r2SCAN+rVV10 run on CoPd2NiGe4 [Pm], +1% biaxial strain in the (001) plane finished: average DOS within approximately ±0.2 eV of the Fermi level = 0.307 states/eV per atom
LDA run on InBAsP [Pmm2] (remark: doubtful) finished: average DOS within approximately ±0.2 eV of the Fermi level = 0.093 states/eV per atom